DFT results

crystal	case	functional	remark	harmonic free energy of adsorption at 10 Pa (200 °C) [eV]	harmonic free energy of adsorption at 10 Pa (300 °C) [eV]	harmonic free energy of adsorption at 10 Pa (400 °C) [eV]
AlBr on Mo(110)	-	rev-vdW-DF2	this method missed its lab check on binding energies; some starts fell apart, so it may be short-lived	-1.54	-1.30	-1.07
Si$_2$H$_6$ adsorbed on tetragonal MoSi$_2$(110) with mixed Mo/Si termination	-	r²SCAN+rVV10//rev-vdW-DF2	the same calculation in rev-vdW-DF2 missed its lab check on binding energies; an adsorbate has partly split	-1.04	-0.78	-0.52
1,3-CHD/Rh(211)	chd: 1,3-cyclohexadiene	rev-vdW-DF2	this method missed its lab check on binding energies	-1.59	-1.32	-1.04
C$_2$H$_4$ on Ru(10-15)	-	optB88-vdW//rev-vdW-DF2	the same calculation in rev-vdW-DF2 missed its lab check on binding energies	-0.52	-0.28	-0.04
CH$_3$CH(CH$_3$)NCHCH$_3$ on Ni/Si-terminated NiSi(111)	-	rev-vdW-DF2	this method missed its lab check on binding energies	-0.67	-0.37	-0.06
HF adsorbed on the silicon-terminated (021) face of the C49 polymorph of TiSi$_2$ (a axis shortest, b axis longest)	-	RPBE//rev-vdW-DF2	the same calculation in rev-vdW-DF2 missed its lab check on binding energies	0.87	1.06	1.24
CpH adsorbed on Al-terminated θ-CuAl2(001)	-	rev-vdW-DF2	this method missed its lab check on binding energies	-0.16	0.12	0.39
cyclo[CH2CH2CH2CH2CH2CH2CHCH] adsorbed on Ir(211)	-	r²SCAN+rVV10//rev-vdW-DF2	the same calculation in rev-vdW-DF2 missed its lab check on binding energies	-1.45	-1.16	-0.88